Task: estimate the r²SCAN with hybrid band edges result for amorphous Al0.6Sr0.4O1.3 on GaN (remark: a learned potential made the glass; this method missed its lab check).
Answer: valence band lineup (semiconductor measured from the insulator) 1.254 eV

Task: estimate the r²SCAN result for NaBaP3O9 (P212121) (for T = 600 K).
Answer: percentage of the inverse lifetime of heat-carrying phonons due to four-phonon collisions 18 and percentage contribution of tunneling to thermal conductivity 48

Q: What does r²SCAN with HSE06 band edges give for interstitial Nb in scheelite lutetium orthoniobate (at the allowed chemical potentials that minimize its formation energy) (remark: further charges may be stable)?
A: The formation energy (E_F = E_g/2) is -0.35 eV.

Task: estimate the r²SCAN+rVV10 result for C14H12Cl2N2O2Os (C2/c).
Answer: η_Q(N) 0.20, electric field gradient V_zz at Os 36.6 ×10²¹ V/m² and η_Q(Os) 0.00

Task: estimate the r²SCAN + spin-orbit coupling result for Ca2Mn2C3 (C2/m).
Answer: μ_orb of Mn (spins ∥ [0.46 0 1]) 0.001 Bohr magnetons and Mn orbital moment for magnetization along [2 0 −1] 0.011 Bohr magnetons

Q: What does r²SCAN + spin-orbit coupling give for Fe2Pt9Ag (P4/mmm)?
A: The m_orb(Fe) for M ∥ c is 0.073 Bohr magnetons and the Fe orbital moment for magnetization along [110] is 0.068 Bohr magnetons.

Task: estimate the HSE06 result for CoP2O7 (P-1).
Answer: calculated VBM–CBM gap 2.54 eV

Q: What does HSE06 + spin-orbit coupling give for electrons in Y3AlC3 (Pmma)?
A: The Seebeck coefficient α for a doping density of 1e+21/cm³ at 600 K is 1 μV/K.

Task: estimate the r²SCAN+rVV10 result for CsHgBr2 (I-42m).
Answer: electric field gradient V_zz at Hg 34.5 ×10²¹ V/m² and η_Q(Hg) 0.31

Q: What does r²SCAN + spin-orbit coupling give for FeCu4Al5 (P4/mmm)?
A: The m_orb(Fe) for M ∥ c is 0.026 Bohr magnetons and the orbital moment μ_L of Fe for spins parallel to the a axis is 0.027 Bohr magnetons.

Q: What does r²SCAN + spin-orbit coupling give for orthorhombic silicon monophosphide (Cmc21)?
A: The undoped thermopower at 600 K with ∇T along a is -886 μV/K, the Seebeck tensor component S_bb at 600 K without doping is -1075 μV/K and the intrinsic Seebeck coefficient along the c axis at 600 K is 305 μV/K.

Q: What does r²SCAN give for CaLaNi2Pt6B2 (Cmmm)?
A: The electric field gradient V_zz at B is -0.27 ×10²¹ V/m², the η_Q(B) is 0.51, the magnitude of the B quadrupole coupling constant is 0.266 MHz and the highest NQR transition frequency for B is 0.139 MHz.

Q: What does r²SCAN give for the Mössbauer signal from 119Sn nuclei in copper iron tin sulphide (Cu2FeSnS4) (P-42m)?
A: The electric field gradient V_zz at Sn is 1.34 ×10²¹ V/m².

Q: What does r²SCAN with HSE06 band edges give for N replacing O in Sr2Hf3O8 (C2/m) (4i site at (0.1, 0, 0.41), under the growth conditions most favorable for the defect)?
A: The defect formation energy ΔH_D,q (q = +2, E_F = E_V) is -0.12 eV.

Task: estimate the r²SCAN result for a neutral Pt vacancy in CuPtF6 (P-1) (Pt-rich) (remark: ends as Cu on Pt's site beside a vacancy of Cu).
Answer: formation energy E_f 4.97 eV

Q: What does HSE06 give for antisite S on the Bi sublattice in Bi2OS2 (P4/nmm) (2c position, (x, y, z) = (0.25, 0.25, 0.63))?
A: The ε(0/1+) − E_v is 0.56 eV, the E_c − ε(0/1+) is 0.72 eV, the ε(1-/0) − E_v is 0.73 eV and the E_c − ε(1-/0) is 0.56 eV.

Q: What does r²SCAN give for Y5RhIn4 (P4/mmm)?
A: The spin-wave stiffness is 1950 meV Å² and the A_exch is 0.68 pJ/m.

Q: What does r²SCAN + spin-orbit coupling give for Y6CoZn5 (Immm)?
A: The magnetic anisotropy energy density is 0.0039 MJ/m³ and the anisotropy energy E_ani is 0.0065 meV per magnetic atom.

Q: What does r²SCAN + spin-orbit coupling give for V4OF11 (P1)?
A: The magnetic anisotropy energy density is 0.14 MJ/m³ and the anisotropy energy E_ani is 0.045 meV per magnetic atom.

Q: What does r²SCAN give for CeSnOS2 (P4/nmm)?
A: The imaginary part of the interband dielectric function at 3 eV is 7.8 and the imaginary part of the interband dielectric function at 5 eV is 6.2.

Q: What does r²SCAN+rVV10 give for NpGeI6 (C2/m)?
A: The convex hull distance ΔE_hull is 81 meV atom⁻¹.

Q: What does r²SCAN give for Mg4Pd3Pt2 (P-3m1)?
A: The electric field gradient V_zz at Pt is -8.19 ×10²¹ V/m² and the η_Q(Pt) is 0.00.

Q: What does r²SCAN give for Ca5Al2Sn (I4/mcm)?
A: The plasma energy is 1.28 eV, the square root of the mean-square Fermi velocity is 2.35 ×10⁵ m/s, the ρλ is 80.0 ×10⁻¹⁶ Ω m², the lowest plasma frequency ω_p is 1.20 eV, the largest principal value of ω_p is 1.32 eV and the ρλ along the most favorable axis is 76.1 ×10⁻¹⁶ Ω m².

Task: estimate the r²SCAN + spin-orbit coupling result for NaMgSb (P4/nmm).
Answer: undoped Seebeck coefficient α at 600 K (scattering rate ∝ DOS) 10 μV/K

Q: What does HSE06 give for Ba2CmTiO6 (Fm-3m)?
A: The calculated direct band gap is 1.29 eV.

Task: estimate the HSE06 result for Ca5V3O12(O2) (P63/m).
Answer: largest absolute integrated magnetization in any O atomic sphere 0.35 Bohr magnetons

Q: What does r²SCAN + spin-orbit coupling give for Ni3Pt (C2/m)?
A: The magnetic anisotropy energy density is 2.51 MJ/m³, the anisotropy energy E_ani is 0.25 meV per magnetic atom, the μ₀H_K is 9.8 T, the dimensionless magnetic hardness (κ) is 2.76 and the theoretical (BH)_max is 82 kJ/m³.

Q: What does r²SCAN+rVV10 give for Ag(111) on NaF(001) (rock salt structure)?
A: The interface distance d_int is 2.94 Å.

Q: What does r²SCAN + spin-orbit coupling give for Ru2CrGe (Fm-3m)?
A: The m_orb(Cr) for M ∥ c is -0.004 Bohr magnetons and the orbital moment μ_L of Cr for spins parallel to the a axis is -0.004 Bohr magnetons.

Task: estimate the r²SCAN+U+rVV10 shifted to the HSE06 gap result for NiPdI4 (C2/m).
Answer: RI (long-wavelength limit) 2.96, high-frequency relative permittivity 8.92, n at 589 nm 2.70, long-wavelength birefringence 0.956, Δn at 589 nm 1.750 and optical absorption edge at 1 μm⁻¹ (direct transitions only) 1.03 eV

Q: What does HSE06 + spin-orbit coupling give for holes in the valence band of LiLaGe2 (Pnma)?
A: The (S²σ/τ)_max at room temperature is 0.41 ×10¹⁰ W/(m K² s) and the (S²σ/τ)_max at T = 600 K is 0.42 ×10¹⁰ W/(m K² s).

Task: estimate the HSE06 result for Li replacing Cd in CdIn4As4Se (R3m).
Answer: ε(1-/0) − E_v 0.04 eV and E_c − ε(1-/0) 0.39 eV